With r²SCAN + SOC, we obtain for FeZnGe (space group Pmmm) an orbital moments (spins along c, Fe) of 0.052 μB and an orbital moments (spins along a, Fe) of 0.053 μB. With r²SCAN + SOC, we obtain for V₂Mn (space group I4/mmm) a magnetic anisotropy constant of -0.0008 MJ/m³ and a magnetic anisotropy energy of -0.0001 meV per magnetic atom. With r²SCAN+rVV10, we obtain for CaGeN₂ (101) on a SrGa₄O₇ (100) substrate an interface dipole of -2.75 eV. Calculations on C₁₂H₁₄Cl₂Te (space group P-1) with r²SCAN+rVV10 yield a mean Bader charge (C) of -0.06 e and a mean Bader charge (H) of 0.02 e. With DD-RSH-CAM, we obtain for an antimony-on-aluminum antisite defect in Al₂BiSb (space group I-42d) a transition level above valence band (-1/-2) of 1.35 eV and a transition level below conduction band (-1/-2) of 0.00 eV. Calculations on RbNa₂CrF₈ (space group P-1) with r²SCAN+U shifted to the HSE06 gap yield an onset of direct absorption at 1 per μm of 3.35 eV, a calculated onset above band gap of 0.11 eV, an onset of direct absorption at 10 per μm of 4.83 eV, a direct absorption at 589 nm of 0.00 per μm and an efficiency of an ideal solar cell 0.5 μm thick by direct absorption of 0.8 %. Calculations on BaAu4In3 (space group P4/mmm) with DFT-r2SCAN yield a quadrupole coupling size (Au) of 63.0 MHz and a highest NQR line (Au) of 34.7 MHz. With r²SCAN with HSE06 band edges, we obtain for promethium on the indium site in indium antimonate (space group P2₁/c) (at the defect's most favorable μ limit) a formation energy with Fermi level at valence band top (charge +1) of 0.50 eV and a formation energy with Fermi level at valence band top (charge 0) of 1.06 eV. Calculations on a fluorine-on-nitrogen antisite defect in NH₄CsF₂ (space group Pnma) (chemical potentials set by the host's decomposition products) with r²SCAN with HSE06 band edges (remark: further charges may be stable) yield a formation energy with Fermi level at valence band top (charge 0) of 1.46 eV. With r²SCAN + SOC, we obtain for Ti2FeRh9 (space group P4/mmm) a magnetic anisotropy constant of -0.31 MJ/m³ and a magnetic anisotropy energy of -0.32 meV per magnetic atom. Calculations on V₂Co₂Pd (space group P4/mbm) with DFT-r2SCAN yield a mean spins by Hirshfeld partitioning (Co) of 0.69 μB. With DFT-r2SCAN, we obtain for Ag₂BeGeS₄ (space group I-4) a rms displacement at 298 K (S, c) of 0.113 Å and a rms displacement at 298 K (S, perpendicular to c) of 0.101 Å. Calculations on the 193Ir Mössbauer spectrum of LaIr₂Zn₂B (space group P4/mmm) with DFT-r2SCAN yield a quadrupole splitting (Ir) of -3.01 mm/s, a field gradient Vzz (Ir) of -18.6 ×10²¹ V/m² and a field gradient's asymmetry (Ir) of 0.54. With DFT-r2SCAN, we obtain for ordered Ba₀.₅Sr₁.₅Zn (space group P4mm) a states at the Fermi level of 0.57 per eV per atom. With DFT-r2SCAN, we obtain for YMn₃Ni₂ (space group Amm2) a states at the Fermi level per eV per atom of its element (Y 4d) of 0.74, a states at the Fermi level per eV per atom of its element (Mn 3d) of 0.48 and a states at the Fermi level per eV per atom of its element (Ni 3d) of 0.30. Calculations on K₃Mn₂Cl₇ (space group I4/mmm) with r²SCAN + SOC yield a magnetic anisotropy constant of 0.0035 MJ/m³ and a magnetic anisotropy energy of 0.0035 meV per magnetic atom. Calculations on P4mm BaTiO3(100) on I41/amd BaCu2O2(001) with r²SCAN+rVV10 yield a work of separation of 2.60 J/m² and an interface dipole of 2.19 eV. With DFT-r2SCAN, we obtain for Co₄Al₃Si (space group P4/mmm) a lowest plasmon of 21.00 eV and a width of hyperbolic range of 0.00 eV. With r²SCAN+rVV10 shifted to the HSE06 gap, we obtain for C18H11N3O2 (space group P1) a direct absorption at 589 nm of 7.8 per μm. Calculations on an a-Sc₀.₈Ta₀.₂O₁.₂₄N₀.₃₁ gate dielectric on Si₃Ge with DFT-r2SCAN (remark: a learned potential made the glass; this method failed its lab check) yield an insulator density of 4.835 g/cm³ and an insulator's optical permittivity of 4.697. Calculations on a hydrogen interstitial defect in Cu₃PSe₃S (space group Cm) with DFT-HSE06 yield a transition level above valence band (+1/-1) of 0.49 eV and a transition level below conduction band (+1/-1) of 0.64 eV. Calculations on the 197Au Mössbauer spectrum of BaAuSn₂Ge (space group I4mm) with DFT-r2SCAN yield a quadrupole splitting (Au) of -0.60 mm/s, a field gradient Vzz (Au) of -5.70 ×10²¹ V/m² and a field gradient's asymmetry (Au) of 0.00. Calculations on CsHg₂InCl₈ (space group P-1) with r²SCAN+rVV10 yield a quadrupole coupling size (Hg) of 423 MHz and a highest NQR line (Hg) of 214 MHz. Calculations on vanadium trichloride (space group R-3) with r²SCAN0 yield a formation energy of -1.95 eV per atom. As measured, it has a formation enthalpy of -580.7 kJ/mol (298 K).